## C16H21NO2 (P21)
r2SCAN+rVV10 results
mean Bader charge (C): 0.18 e
mean Bader charge (H): 0.03 e
mean Bader charge (O): -1.19 e
mean Bader charge (N): -1.06 e

## Sr3CrN4 (Pnma)
r²SCAN results
mean Bader charge (Sr): 1.48 e
mean Bader charge (Cr): 1.73 e
mean Bader charge (N): -1.54 e

## SnMg$_4$La$_5$ (No. 123)
r²SCAN results
mean Bader charge (La): 0.81 e
mean Bader charge (Mg): -0.62 e
mean Bader charge (Sn): -1.55 e

## Au$_5$Pd$_5$Ni$_2$ (No. 12)
r²SCAN results
mean Bader charge (Ni): 0.46 e
mean Bader charge (Pd): 0.00 e
mean Bader charge (Au): -0.18 e

## Co8In (I4/mmm)
r²SCAN results
mean Bader charge (Co): -0.04 e
mean Bader charge (In): 0.29 e

## GaRuNiV (No. 119)
r²SCAN results
mean Bader charge (V): 1.12 e
mean Bader charge (Ni): -0.38 e
mean Bader charge (Ru): -0.90 e
mean Bader charge (Ga): 0.17 e

## Au$_3$Ni$_5$ (No. 65)
r²SCAN results
mean Bader charge (Ni): 0.26 e
mean Bader charge (Au): -0.43 e

## Pd$_2$LaCa (No. 225)
r²SCAN results
mean Bader charge (Ca): 1.32 e
mean Bader charge (La): 1.43 e
mean Bader charge (Pd): -1.38 e

## La2AuIn8 (P4/mmm)
r²SCAN results
mean Bader charge (La): 1.24 e
mean Bader charge (Au): -1.09 e
mean Bader charge (In): -0.17 e

## Y$_5$O$_{10}$Se$_2$Br$_3$ (No. 12)
r²SCAN results
mean Bader charge (Y): 2.25 e
mean Bader charge (Se): 2.11 e
mean Bader charge (Br): -0.74 e
mean Bader charge (O): -1.32 e

## La4Au5Zn3 (Pm)
r²SCAN results
mean Bader charge (La): 1.55 e
mean Bader charge (Au): -1.18 e
mean Bader charge (Zn): -0.09 e

## Y$_3$Eu (No. 44)
r²SCAN results
mean Bader charge (Eu): 0.46 e
mean Bader charge (Y): -0.13 e

## Sn$_2$Tl$_2$CsCl$_7$ (No. 44)
r2SCAN+rVV10 results
mean Bader charge (Cs): 0.90 e
mean Bader charge (Tl): 0.73 e
mean Bader charge (Sn): 1.30 e
mean Bader charge (Cl): -0.71 e

## K$_2$Rb$_2$Sb$_2$O$_5$ (No. 8)
r²SCAN results
mean Bader charge (Rb): 0.83 e
mean Bader charge (K): 0.85 e
mean Bader charge (Sb): 1.68 e
mean Bader charge (O): -1.34 e

## InCoLa$_3$ (No. 221)
r²SCAN results
mean Bader charge (La): 1.03 e
mean Bader charge (Co): -1.23 e
mean Bader charge (In): -1.86 e

## LaNaSiO$_4$ (No. 62)
r²SCAN results
mean Bader charge (Na): 0.90 e
mean Bader charge (La): 2.23 e
mean Bader charge (Si): 3.30 e
mean Bader charge (O): -1.61 e